| compound | case | method | remark | stable defect charge at EF − EV = 0, with EV that of a-In2O3 [e] |
|---|---|---|---|---|
| defect complex of an oxygen vacancy and an added sulfur atom near the a-HfO2/a-In2O3 heterointerface | d_int = 0.6 Å (in a-In2O3, from interface #1) | r2SCAN meta-GGA | one site in one model; shallow levels aren't counted; the passivant doesn't stay bonded at the defect; includes a wider rearrangement of the stack; a more oxidized form may be more stable | 6 |